Calculated properties

With DD-RSH-CAM, we obtain for F(O) in rock-salt burnt lime (remark: further charges may be stable) a transition level above valence band (+1/0) of 7.02 eV and a transition level below conduction band (+1/0) of 0.04 eV.
With r2SCAN+rVV10 with HSE06 band edges, we obtain for Sn on Cd's site in Ag2CdSnS4 (Pc) (in the growth that favours it most) (remark: further charges may be stable) a formation energy with Fermi level in mid gap of 0.97 eV.
Calculations on Vac(Ti) in tetragonal strontium titanium trioxide (I4/mcm, no. 140) (Δμ at the growth limit of lowest defect ΔHf) with r2SCAN with HSE06 band edges (remark: further charges may be stable; By its imaginary polar vibration the perfect crystal would distort at 0 K, and these numbers are for the undistorted form) yield a formation energy with Fermi level in mid gap of 2.87 eV.
With DFT (r2SCAN), we obtain for F migration by the vacancy mechanism in RbF (rock-salt, charge +1) a migration barrier (one hop, over the shortest distance, 3.99 Å) of 0.59 eV.
Calculations on the (0001) surface of WMoSe4 (P-6m2) (ending in Se over Mo and, on the other side, ending in Se over W) with r2SCAN+rVV10 yield a mean surface energy of 0.19 J/m², a cleavage energy of 24.1 meV/Å² and a mean tensile surface stress averaged over directions of 0.1 N/m.
With r2SCAN with HSE06 band edges, we obtain for Zr(Y) in Y4Hf3O12 (P-1, no. 2) (2i position, fractional coordinates 0.11, 0.13, 0.4) (remark: further charges may be stable) a transition level above valence band (+1/0) of 5.23 eV and a transition level below conduction band (+1/0) of 0.89 eV.
Calculations on a (130)-oriented Ca4N2S surface (Cmcm, no. 63) (outermost layer CaS, subsurface 2 Ca) with DFT (r2SCAN) yield a tensile surface stress averaged over directions of 1.3 N/m.
Calculations on a (210)-oriented ordered Mg0.2Cd0.8S surface (I-4, no. 82) (outermost layer MgCd4S5, subsurface MgCd4S5, from the bulk band edges) with r2SCAN+rVV10 yield an electron affinity of 4.39 eV.
Calculations on a (100)-oriented BaAu2Sb2 surface (P2_1/m, no. 11) (outermost layer Au, subsurface BaAuSb) with r2SCAN+rVV10 yield a surface energy of 0.71 J/m2.
With DD-RSH-CAM, we obtain for Mg on Y's site in YIn3S6 (P21/m) a transition level above valence band (+1/-1) of 1.10 eV and a transition level below conduction band (+1/-1) of 1.06 eV.
With hybrid DFT (HSE06), we obtain for interstitial H in InAlSb2 (P-4m2) a transition level above valence band (+1/-1) of 0.58 eV and a transition level below conduction band (+1/-1) of 0.68 eV.
With hybrid DFT (HSE06), we obtain for a (11-20)-oriented ordered ZnSe0.25S0.75 surface (R3m, no. 160) (outermost layer Zn4SeS3, subsurface Zn4SeS3, from the bulk band edges) an electron affinity of 3.57 eV.
Calculations on the (100) surface of YAu2GaAl (P4/nmm) (ending in YAu2GaAl over YAu2GaAl) with DFT (r2SCAN) yield a work function of 4.33 eV.
Calculations on the (10-11) surface of PuNi5 (P6/mmm) (ending in PuNi2 over Ni) with DFT (r2SCAN) yield a work function of 3.59 eV.
Calculations on a (010)-oriented InTeS surface (P2_1/c, no. 14) (outermost layer InTe, subsurface 2 S) with r2SCAN+rVV10 yield a theoretical gap at face of 0.11 eV.
Calculations on Ba7LaRh3 (R3m) with r2SCAN+rVV10 yield a layer strain when freed of 0.0 %, a layer spacing in the crystal of 7.18 Å and a shortest contact between layers of 4.48 Å.